Computed values

## CaMgO6Si2 diopside, neutral silicon vacancy, Si-rich conditions
DFT-r2SCAN results
energy of formation: 12.03 eV

## Ga2O6Sr3 (I4/mmm), neutral gallium vacancy, Ga-rich conditions
DFT-r2SCAN results
energy of formation: 7.17 eV

## HgCdTe2 (P-4m2), neutral Hg vacancy, Hg-rich
r²SCAN+rVV10 results
energy of formation: 1.49 eV

## GaLuPd (Pnma), neutral gallium vacancy, Ga-rich conditions
DFT-r2SCAN results
energy of formation: 2.06 eV

## Ag3CsSe2 (C2/m), neutral silver vacancy, Ag-rich conditions
r²SCAN+rVV10 results
energy of formation: 0.49 eV

## Ag8Al4Tb (I4/mmm), neutral aluminum vacancy, Al-rich conditions
DFT-r2SCAN results
energy of formation: 1.24 eV

## gamma-GeMg2O4, neutral magnesium vacancy, Mg-rich conditions
DFT-r2SCAN results
energy of formation: 9.54 eV

## C4Ta3Ti (Pm-3m), neutral carbon vacancy, C-rich conditions
DFT-r2SCAN results
energy of formation: 0.75 eV

## ordered Cd0.2Zn0.8O (Cc), neutral oxygen vacancy, O-rich conditions
DFT-r2SCAN results
energy of formation: 3.54 eV

## BeCu2GeS4 (I-42m), neutral copper vacancy, Cu-rich conditions
DFT-r2SCAN results
energy of formation: 0.46 eV

## BeCa2N2 (I4/mmm), neutral beryllium vacancy, Be-rich conditions
DFT-r2SCAN results
energy of formation: 4.74 eV

## AgIn2SbTe2 (I-4m2), neutral In vacancy, In-rich
r²SCAN+rVV10 results
energy of formation: 2.03 eV